HSE predicts that monoclinic Bi1 Lu1 O4(001) in P2_1/c (7.6 Å film) has a theoretical smallest direct gap of 1.762 eV.
GGA-PBEsol predicts that a neutral O vacancy (site 2 of 5) in Ca2CrPO7 in Cm (33-atom cell) has a density of states within about 0.4 eV of the Fermi level of 0.238 states/eV per atom, a spin polarisation near the Fermi level of 97.97 %, a net spin moment of the cell of 3 μB and a largest spin moment on one atom of 0.817 μB.
HSE gives hexagonal C1 S1 Y2(11-20) in P6_3/mmc (3.7 Å film) a mean distance to the nearest neighbour of 2.356 Å, a distance between the film's outermost nuclei of 2.111 Å and a shortest distance between two atoms of 2.221 Å.
GAM predicts that monoclinic Bi1 Cl6 Cu1 Tl1(100) in C2 (13.8 Å film) has a largest spin moment on one atom of 0.458 μB.